Simulation summary

monoclinic Rb$_{3}$PrAc$_{2}$S$_{6}$ (C2/m, No. 12) by r2SCAN+rVV10 => ⟨V$_{Bader}$⟩(Rb) 28.8 Å³, ⟨V$_{Bader}$⟩(Pr) 20.6 Å³, ⟨V$_{Bader}$⟩(Ac) 25.1 Å³, ⟨V$_{Bader}$⟩(S) 36.8 Å³
orthorhombic Ba$_{4}$AlGe$_{3}$ (Pmm2, No. 25) by r2SCAN => ⟨V$_{Bader}$⟩(Ba) 32.2 Å³, ⟨V$_{Bader}$⟩(Al) 31.9 Å³, ⟨V$_{Bader}$⟩(Ge) 37.6 Å³
Hf2TiNi2 (Immm) by r2SCAN => ⟨V$_{Bader}$⟩(Hf) 16.2 Å³, ⟨V$_{Bader}$⟩(Ti) 12.4 Å³, ⟨V$_{Bader}$⟩(Ni) 18.6 Å³
cubic HfTaRu$_{2}$ (Fm$\bar{3}$m, No. 225) by r2SCAN => ⟨V$_{Bader}$⟩(Hf) 12.3 Å³, ⟨V$_{Bader}$⟩(Ta) 14.3 Å³, ⟨V$_{Bader}$⟩(Ru) 19.2 Å³
orthorhombic Sr$_{3}$PtSb$_{2}$ (Pnma, No. 62) by r2SCAN+rVV10 => ⟨V$_{Bader}$⟩(Sr) 21.4 Å³, ⟨V$_{Bader}$⟩(Pt) 31.1 Å³, ⟨V$_{Bader}$⟩(Sb) 46.4 Å³
TiCrB4 (P6/mmm) by r2SCAN => ⟨V$_{Bader}$⟩(Ti) 8.2 Å³, ⟨V$_{Bader}$⟩(Cr) 8.3 Å³, ⟨V$_{Bader}$⟩(B) 8.1 Å³
monoclinic Li$_{4}$PbTiO$_{6}$ (C2, No. 5) by r2SCAN => ⟨V$_{Bader}$⟩(Li) 3.1 Å³, ⟨V$_{Bader}$⟩(Pb) 13.2 Å³, ⟨V$_{Bader}$⟩(Ti) 6.8 Å³, ⟨V$_{Bader}$⟩(O) 14.4 Å³
Cs2CuNbS4 (Fddd) by r2SCAN+rVV10 => ⟨V$_{Bader}$⟩(Cs) 38.2 Å³, ⟨V$_{Bader}$⟩(Cu) 13.8 Å³, ⟨V$_{Bader}$⟩(Nb) 14.0 Å³, ⟨V$_{Bader}$⟩(S) 34.0 Å³
orthorhombic CaPdAl (Pnma, No. 62) by r2SCAN => ⟨V$_{Bader}$⟩(Ca) 13.8 Å³, ⟨V$_{Bader}$⟩(Pd) 32.6 Å³, ⟨V$_{Bader}$⟩(Al) 14.5 Å³
rhombohedral Y$_{4}$Ag$_{2}$InAl (R$\bar{3}$m, No. 166) by r2SCAN => ⟨V$_{Bader}$⟩(Y) 17.6 Å³, ⟨V$_{Bader}$⟩(Ag) 29.7 Å³, ⟨V$_{Bader}$⟩(In) 35.8 Å³, ⟨V$_{Bader}$⟩(Al) 32.5 Å³
LaFeB (P4/nmm) by r2SCAN+rVV10 => ⟨V$_{Bader}$⟩(La) 29.7 Å³, ⟨V$_{Bader}$⟩(Fe) 10.9 Å³, ⟨V$_{Bader}$⟩(B) 14.2 Å³
hexagonal Sr$_{2}$LaSi$_{6}$ (P6/mmm, No. 191) by r2SCAN => ⟨V$_{Bader}$⟩(Sr) 18.8 Å³, ⟨V$_{Bader}$⟩(La) 23.7 Å³, ⟨V$_{Bader}$⟩(Si) 23.4 Å³
Mg5HfIn6 (Immm) by r2SCAN => ⟨V$_{Bader}$⟩(Mg) 7.8 Å³, ⟨V$_{Bader}$⟩(Hf) 21.6 Å³, ⟨V$_{Bader}$⟩(In) 34.1 Å³
tetragonal Mg$_{5}$Cu (P4/mmm, No. 123) by r2SCAN => ⟨V$_{Bader}$⟩(Mg) 17.7 Å³, ⟨V$_{Bader}$⟩(Cu) 32.2 Å³
tetragonal Pd$_{5}$Cu$_{2}$Te (I4/mmm, No. 139) by r2SCAN => ⟨V$_{Bader}$⟩(Pd) 15.7 Å³, ⟨V$_{Bader}$⟩(Cu) 11.5 Å³, ⟨V$_{Bader}$⟩(Te) 18.2 Å³
orthorhombic ScOF (Pnma, No. 62) by r2SCAN => ⟨V$_{Bader}$⟩(Sc) 8.3 Å³, ⟨V$_{Bader}$⟩(O) 12.9 Å³, ⟨V$_{Bader}$⟩(F) 12.1 Å³
monoclinic Ag$_{3}$Bi$_{2}$SnSe$_{6}$ (C2/m, No. 12) by r2SCAN => ⟨V$_{Bader}$⟩(Ag) 19.6 Å³, ⟨V$_{Bader}$⟩(Bi) 23.5 Å³, ⟨V$_{Bader}$⟩(Sn) 21.3 Å³, ⟨V$_{Bader}$⟩(Se) 27.3 Å³
hexagonal Hf$_{3}$Ti$_{2}$Sb$_{3}$ (P6$_{3}$/mcm, No. 193) by r2SCAN => ⟨V$_{Bader}$⟩(Hf) 17.9 Å³, ⟨V$_{Bader}$⟩(Ti) 12.1 Å³, ⟨V$_{Bader}$⟩(Sb) 27.8 Å³
orthorhombic FeCoNiPt (Pmmm, No. 47) by r2SCAN => ⟨V$_{Bader}$⟩(Fe) 10.1 Å³, ⟨V$_{Bader}$⟩(Co) 10.6 Å³, ⟨V$_{Bader}$⟩(Ni) 10.9 Å³, ⟨V$_{Bader}$⟩(Pt) 17.6 Å³
Sc2NbC2 (C2/c) by r2SCAN => ⟨V$_{Bader}$⟩(Sc) 11.3 Å³, ⟨V$_{Bader}$⟩(Nb) 19.7 Å³, ⟨V$_{Bader}$⟩(C) 15.6 Å³
Rb2AgInCl6 (R-3) by r2SCAN+rVV10 => ⟨V$_{Bader}$⟩(Rb) 28.6 Å³, ⟨V$_{Bader}$⟩(Ag) 18.2 Å³, ⟨V$_{Bader}$⟩(In) 13.5 Å³, ⟨V$_{Bader}$⟩(Cl) 30.7 Å³
ZrAs8O18 (C2/c) by r2SCAN => ⟨V$_{Bader}$⟩(Zr) 9.8 Å³, ⟨V$_{Bader}$⟩(As) 12.0 Å³, ⟨V$_{Bader}$⟩(O) 14.7 Å³
monoclinic C$_{5}$H$_{13}$ClN$_{2}$O (P2$_{1}$, No. 4) by r2SCAN+rVV10 => ⟨V$_{Bader}$⟩(C) 7.5 Å³, ⟨V$_{Bader}$⟩(H) 5.0 Å³, ⟨V$_{Bader}$⟩(O) 17.5 Å³, ⟨V$_{Bader}$⟩(N) 14.7 Å³, ⟨V$_{Bader}$⟩(Cl) 33.4 Å³
monoclinic BeAs$_{2}$ (P2$_{1}$/c, No. 14) by r2SCAN => ⟨V$_{Bader}$⟩(Be) 2.7 Å³, ⟨V$_{Bader}$⟩(As) 27.6 Å³